(11-20)-oriented AgIn surface in P3m1, no. 156, 9.8 Å film
functional: optB88-vdW
work function: 4.08 eV

(010)-oriented Mo3Si8W surface in Immm, no. 71, 3.9 Å film
functional: GGA-PBEsol
work function: 4.45 eV

(110)-oriented CsCl-type RuTi surface, 8.7 Å film
functional: GGA-PBE
work function: 4.54 eV

(001)-oriented HfN3Ti2 surface in Immm, no. 71, 9.3 Å film
functional: RPBE
work function: 2.89 eV